Calculated properties

compound  system  functional  remark  result
a-HfO<sub>2</sub> with an OH site density of 6.7 sites/nm²  reaction O-H* + Hf(NEtMe)4 → O-Hf(NEtMe)3* + HNEtMe (Hf(NEtMe)4 = tetrakis(ethylmethylamido)hafnium) at a full inhibitor layer of trimethoxy(propyl)silane (bound by Si(nPr)(OMe)3 + H* → SiC5H13O2* + CH4O; 2.5 per nm²), less one molecule per cell,, surface cell area 1.19 nm², p = 10 Pa  transition-state theory on r2SCAN+rVV10  not checked against measurements; crowded by its periodic images; one patch of a glass that a learned potential made; with estimated vibrations  Arrhenius activation energy of the reaction from the adsorbed state (250 °C) 1.22 eV; log10 of the prefactor of the reaction from the adsorbed state in s⁻¹ (250 °C) 10.1; log10 of the rate constant of the reaction from the adsorbed state in s⁻¹ (250 °C) -1.6
nickel-doped tetragonal ZrO<sub>2</sub> (space group P42/nmc) with Ni on 3.12% of its cation sites and compensating vacancies on 1.56% of its O sites  fully relaxed, single Zr<sub>31</sub>NiO<sub>63</sub> SQS  DFT (r2SCAN)  the same calculation in r2SCAN+rVV10 missed its lab check  mean static permittivity (at fixed strain) 52.8; lowest principal static permittivity (at fixed strain) 19.0; middle principal static permittivity (at fixed strain) 67.9; highest principal static permittivity (at fixed strain) 71.5
thermal ALD of Mo on Mo(110) using CpMo(CO)2(NO) followed by N<sub>2</sub>O  doses: 10 Pa for 2 s then 100 Pa for 10 s, with 5 s purges  a mean-field microkinetic model on optB88-vdW//rev-vdW-DF2 (worse than guessing on published processes)  this model missed its lab check; the model has no sink for the precursor's carbon, so any that stays limits growth; saturation is unsure, as dense layers rebuild the surface; no growth of Mo, with solid MoO2 favoured; that may be false, as this functional puts deposition too far uphill  net Mo growth per cycle (100 °C) 0.00 atoms/nm²; net Mo growth per cycle (200 °C) 0.00 atoms/nm²; net Mo growth per cycle (300 °C) 0.00 atoms/nm²
gas-phase dissociation InH3(NHMe2)⁺ (in loosely held pieces) → InH2(NHMe2) + H⁺  -  ωB97M-V//ωB97X-D3(BJ)  not checked against measurements  dissociation energy at 0 K 9.15 eV
neutral loss of OH on electron ionization of gaseous CrO<sub>2</sub>(OH)<sub>2</sub> (products: CrO<sub>2</sub>(OH)⁺ + OH + 2 e⁻)  -  PBE0-D3(BJ)//ωB97X-D3(BJ)  not checked against measurements  thermochemical threshold energy at 0 K 13.65 eV
gas-phase dissociative ionization e⁻ + InMe → In + CH3⁺ + 2 e⁻  -  CCSD(T)//ωB97X-D3(BJ)  not checked against measurements  thermochemical threshold energy at 0 K 12.01 eV
gaseous PhSH  name: benzenethiol  r2SCAN-D4//ωB97X-D3(BJ)  -  adiabatic ionization energy 8.03 eV
one magnesium atom incorporated on the niobium sublattice of NbSi<sub>2</sub> at 3.3 Å below the silicon-terminated (10-12) face  -  RPBE on rescaled rev-vdW-DF2 geometries  the same calculation in rev-vdW-DF2 missed its lab check on pure metals  substitution energy (Mg taken from solid Mg, Nb returned to solid Nb) 2.56 eV; segregation energy (from the like site 4.1 Å deep, negative if this site is favored) -0.32 eV
a-InGaZnO<sub>4</sub> (low density, 5.24 g/cc)  O atom (neighbours Zn at 1.89 Å (which has 4 O), In at 2.02 Å (5 O), In at 2.09 Å (5 O)), pristine, quenched model 3, 1 eV broadening, energies calibrated against the measured ZnO peak  r2SCAN with half a core hole  not checked against measurements; a learned potential made the glass  peak cross-section of the O K-edge absorption (1st of 4 peaks) 0.90 Mb; peak cross-section of the O K-edge absorption (2nd of 4 peaks) 1.09 Mb; peak cross-section of the O K-edge absorption (3rd of 4 peaks) 0.57 Mb; peak cross-section of the O K-edge absorption (4th of 4 peaks) 0.47 Mb
one Mo-for-Si substitution 1.9 Å deep in PtSi(011) with Si termination  shortest axis b, longest axis c  rev-vdW-DF2  this method missed its lab check on pure metals  substitution energy (Mo taken from solid Mo, Si returned to solid Si) 2.65 eV; segregation energy (from the like site 5.1 Å deep, negative if this site is favored) -0.50 eV
p(2×2) buckled-dimer reconstruction of clean Si(100)  etch step Br2(g) → 2 Br (each on 1 Si) (Br2 breaking its Br-Br bond), 1.18 nm² slab model  rev-vdW-DF2//r2SCAN+rVV10  not checked against measurements  reaction energy (from the separated reactants to the product) -4.55 eV
MgO  Ag<sub>Mg</sub>, charge state -1, free-carrier scattering neglected, defect concentration 1 × 10²⁰ cm⁻³  PBEsol (partly with r2SCAN force constants) + T-matrix and Boltzmann transport  the same calculation in r2SCAN missed its lab check on dopants that give free carriers; the defect's scattering is probably a little low  lattice thermal conductivity at 200 K 55.9 W/(m K); lattice thermal conductivity at 400 K 30.8 W/(m K); lattice thermal conductivity at 600 K 20.5 W/(m K)